First-principles data

lanthanum tin nitride La2Sn3N6 in No. 12 | r2SCAN meta-GGA | ρ_calc 7.17 g/cm³ | ΔE vs. competing phases 181 meV/atom | cohesive energy (E_coh) 4.59 eV/atom